formula  symmetry  case  lab value  functional  remark  result
rutile VO2  P42/mnm  +1.5% biaxial strain in the (110) plane  -  HSE06  doubtful: the result may have an error that comes from the set-up or the analysis  minimum optical phonon frequency ω_min at the Γ point (imaginary modes negative) -249.1 cm⁻¹
ScHfSn  P4/nmm  -  -  PBEsol  -  volume per atom 22.6 A^3/atom
ordered Cs₁.₅Rb₀.₅CuP  Pm  -  -  HSE06  -  calculated smallest direct gap 1.685 eV
BaB₂GeO₆  R3̄  uniaxial strain ε = -0.75% along [0001]  -  PBEsol  -  volume per atom 11.6 A^3/atom
3R-WS2  R3m  -  smallest direct gap 2.06 eV (3R, 77 K, A exciton transition energy, exciton binding not added)  mTASK  -  calculated smallest direct gap 2.161 eV
ordered AlSi₀.₅Ge₀.₅Te₃  Cm  -  -  optB86b-vdW  doubtful  electron effective mass 0.40 m_e
Zr₂MoAg  P4/mmm  -  -  r2SCAN  -  electrical resistivity at 300 K 29.3 μΩ·cm
Mg₃BN₃  P4/mmm  (001) plane strained biaxially by -2%  Mg3BN3 (hexagonal, Mg3BN3(I), low-pressure phase, P63/mmc): density 2.4 g/cm³ (calculated from lattice parameters)  r2SCAN  -  cell parameter a 3.015 Å; lattice parameter c 7.906 Å; mass per unit volume 2.905 g/cm^3; mean NN distance 1.748 Å; shortest B–X distance (X in the first shell) 1.338 Å; first-shell B bond distance (max.) 1.338 Å
In₄NP₃  R3m  (0001) plane strained biaxially by +1%  -  PET-OMAD-S (machine-learned potential)  -  volume per atom 23.1 A^3/atom
NbCo₂Zn  Fm3̄m  (001) plane strained biaxially by -1.2%  -  PBEsol  -  electronic DOS in a window of about ±0.2 eV centered on the Fermi energy 0.731 states/eV per atom; average electron speed at the Fermi level 2.157 10⁵ m/s; electron spin polarization in an energy window around EF 41.62 %; largest on-site spin moment 0.480 Bohr magnetons; E(ε) − E(0) 1.933 meV per atom; half-trace of the in-plane stress tensor (compression negative) -1.346 GPa
Ru₂Pt  I4/mmm  -  -  vdW-DF-C09  -  electronic DOS in a window of about ±0.2 eV centered on the Fermi energy 0.895 states/eV per atom; average electron speed at the Fermi level 5.369 10⁵ m/s
ordered ScZn₀.₇₅Cd₀.₂₅Sn  Imm2  -  -  HSE06  -  heat of formation -0.43 eV atom⁻¹